With DFT-r2SCAN, we obtain for the 193Ir Mössbauer parameters of IrZrB$_{4}$ (Pbam) a Mössbauer quadrupole splitting of iridium of 0.33 mm/s, a principal component of the electric field gradient at the iridium site of 2.08 ×10²¹ V/m² and an EFG asymmetry parameter η at the Ir site of 0.45.

Calculations on a film of Pd$_{5}$B$_{2}$ on H-terminated diamond (001) with DFT-r2SCAN yield a γ$_{int}$ of 1.57 J m-2.